Computed values

When spinel MgIn2S4 is calculated with r2SCAN+rVV10, the energy of formation is -1.05 eV per atom. We ran DFT-HSE06 on dolomite-type MgSn(BO3)2 and found that its calculated least direct gap is 5.93 eV. We ran vdW-DF3-opt2 on monoclinic GeO (P2_1/c, No. 14) and found that its energy above competing phases is 34 meV/atom. We ran r2SCAN+rVV10 on orthorhombic CsCu2Br3 (Cmcm, No. 63) and found that its density is 4.95 g/cm³, its energy above competing phases is 1 meV/atom and its cohesive energy is 3.18 eV/atom. When rhombohedral Si2O(PO4)2 (R-3m, No. 166) is calculated with DD-r2SCANH, the calculated band gap is 9.52 eV. When tetragonal BiPO4 (I4_1/amd, No. 141) is calculated with DFT-r2SCAN, the energy of formation is -2.06 eV per atom. As measured, BiPO4 (monoclinic, P21/c) has a formation enthalpy of -1173 kJ/mol. When B2 PdBe is calculated with DFT-PBE, the density is 8.47 g/cm³, the energy above competing phases is -139 meV/atom, the cohesive energy is 4.30 eV/atom and the states at Fermi level is 0.34 per eV per atom. In experiments on it, the density is 8.54 g/cm³ (X-ray density). We ran RPBE on the (110) face of tetragonal Ti4VTe4 (I4/m, No. 87) and found that its adsorption energy of H by RPBE is 0.49 eV. We ran r2SCAN+rVV10, against HSE06's band edges on C replacing N in tetragonal Sr2ZnN2 (I4/mmm, No. 139) and found that its defect's acceptor level, above the valence-band top is 1.07 eV and its defect's deepest level, from the nearer band edge is 0.62 eV. When BiSbBr6 (R3) is calculated with DD-RSH-CAM with spin-orbit coupling, the calculated excess of the least direct gap over the band gap by DD-RSH-CAM is 0.04 eV. We ran Quantum ESPRESSO (PBE, equivalent core) on a surface made up of H3CO–Si–Si(NH)–F dimers and found that its O 1s shift is -0.20 eV and its Si 2p shift of the right atom is 1.26 eV. When tetragonal SmNiGe (I4_1md, No. 109) is calculated with DFT-PBEsol (remark: 4f levels left out), the calculated band gap is 0.00 eV.